Calculated properties

r²SCAN+rVV10 predicts that Ta(NMe2)5 adsorbed on bare amorphous InGaZnO4 (coverage 0.86 per nm², reacted: split into TaC8H24N4 (on Ga and O) and C2H6N (on Ga), 1 Ta-N bond opened) (remark: not checked against measurements; one small patch, and a learned potential made the glass; other products may be lower) has a reaction energy for chemisorption from the gas, with reaction at the surface (negative = exothermic) of -3.74 eV.

HSE06 hybrid DFT gives interstitial hafnium (Hf(i)) in baddeleyite-type HfO2 (net spin 0 μB at charge +2 and 1 μB at charge +1) (remark: a lower electronic state was found; such barriers missed their lab check, and real ones can be far lower) an electron capture barrier E_b (classical, CCD, initial charge state q = +2) of 0.16 eV and an E_b (Marcus), electron capture, q = +2 of 0.13 eV.

r²SCAN on r²SCAN+rVV10 geometries gives a C atom (in C6H15HfN2; bonded to 3 H and N; one of 2 alike) of the adsorbed product of the step O-Hf(NEtMe)3* → O-Hf(NEtMe)(NMeCHMe)* + HNEtMe (earlier: Hf(NEtMe)4 binds at O-H and loses NEtMe as HNEtMe) on silanol-terminated SiO2 (α-cristobalite, (101) face) with 4.9 single ≡Si–OH sites per nm² (coverage 0.61 per nm²) (remark: the product may have lower forms) a Bader charge on C in the ground state of 0.44 e, a QTAIM charge of C in the presence of the core hole, including the hole's charge of -0.72 e, an adsorbate Bader electron gain in the core-hole state (overstates charge transfer) of 0.11 and a range (max − min) of C 1s shifts over like atoms in the initial-state approximation of 0.33 eV.

LC-ωPBE-D3(BJ)/SMD//B3LYP-D4 predicts that the SiF-Si + HF2⁻ reaction in water (Si-Si dimer bond cleavage, H-capped nine-atom Si(100) cage model of silicon) (3 further explicit waters, etchant at 1 mol/L, associative path) (remark: this method missed its lab check) has a G(product complex) − G(separated reactants) at 25 °C of -88.9 kJ/mol.

ωB97M-V//r²SCAN+rVV10 predicts that tricarbonyl(trimethylenemethane)ruthenium adsorbed on a full inhibitor layer of benzoic acid (bound by PhCOOH + NH2* → C7H5O2* + NH3; 4.3 per nm²) on amorphous Si3N4 surface with 4.3 NH2 nm⁻² and 4.3 NH nm⁻² (1.16 nm² cell) (remark: not checked against measurements; one patch of a glass that a learned potential made; the slab has a lower form) has an energy change on adsorption of the intact molecule (negative if bound) of -0.57 eV.

HSE06 hybrid DFT gives Ga on Zn's site in wurtzite ZnO in P63mc (charge +1) an on-site IFC of Ga (softest axis) of 20.2 eV/Å², a Ga self-force constant in the principal direction of intermediate stiffness of 21.6 eV/Å² and an on-site spring constant k_max of gallium in the direction of greatest stiffness of 21.6 eV/Å².

r2SCAN meta-GGA predicts that an O atom (bonded to 2 In and 1 Ga; 2.90 Å from the defect) at an O vacancy (charge +2; the missing O was bonded to 3 In and 1 Ga; nearest metals In at 2.2 Å, Ga at 2.3 Å, In at 2.3 Å, In at 2.8 Å and Ga at 3.1 Å) in a-In-Ga-O (cation ratio In:Ga = 3:1) (remark: not checked against measurements; a learned potential made the glass; without the cell's charged background, about 0.2 eV higher per unit of positive charge; with the core hole its sign may differ) has an O 1s BE shift (initial state only) vs. mean O BE of the defect-free film of 0.38 eV and an initial-state O 1s core-level shift (CLS) from the same atom's binding energy in the pristine structure of 0.38 eV.

r2SCAN meta-GGA gives Mg2Hg in Pnma, orthorhombic (r2SCAN structure, axes b < a < c) an areal ballistic conductance for transport normal to the (111) plane of 0.598 ×10¹⁵ S/m².